hexagonal Fe₃Sn, Cd dopant on a Fe site, site fraction 1/18
functional: HISS
remark: doubtful: the cells may be in different spin or electronic states, so their differences needn't come from the stated change
density of states within about 0.4 eV of the Fermi energy: 0.219 states/eV per atom
spin polarization P close to the Fermi level: -9.25 %
total magnetization of the cell: 49.95 μ_B
maximum site-projected spin moment: 3.194 μ_B

Ta₅W₂VC₈ in Cm, no. 8, neutral missing Ta atom (site 1 of 5), 48-atom host supercell
functional: DFT (r2SCAN)
density of states within about 0.4 eV of the Fermi energy: 0.325 states/eV per atom

GaB₂P₃ in P3m1, no. 156, neutral missing B atom (site 2 of 4), 48-atom host supercell
functional: DFT (PBEsol)
density of states within about 0.4 eV of the Fermi energy: 0.152 states/eV per atom

ordered CaHf₀.₅Zr₀.₅Sb₂ in P2/m, no. 10, neutral missing Ca atom (site 1 of 2), 32-atom host supercell
functional: HISS
density of states within about 0.4 eV of the Fermi energy: 0.176 states/eV per atom

Ca₂TiIr₃ in P6₃/mmc, no. 194, Ta dopant on a Ti site, site fraction 1/6
functional: HSEsol
density of states within about 0.4 eV of the Fermi energy: 0.495 states/eV per atom

Ba₂CaAu in P4/mmm, no. 123
functional: TM
density of states within about 0.4 eV of the Fermi energy: 1.059 states/eV per atom

MgCu2Zn10 in P-1, Pt substituting for Cu (site 2 of 2), 1 in 4
functional: hybrid DFT (HSE06)
density of states within about 0.4 eV of the Fermi energy: 0.232 states/eV per atom

Mg₄La₂NiAu in Amm2, no. 38, neutral missing Mg atom (next to 1 Au, 5 La, 4 Mg and 2 Ni), 32-atom host supercell
functional: vdW-DF3-opt1
density of states within about 0.4 eV of the Fermi energy: 0.678 states/eV per atom